DFT results

At the DFT-PBEsol level, Rh self-diffusion in bulk fcc Rh (remark: the same calculation in r2SCAN missed its lab check) shows a formation energy of the Rh vacancy of 2.05 eV and a formation energy of the Rh self-interstitial of 7.09 eV.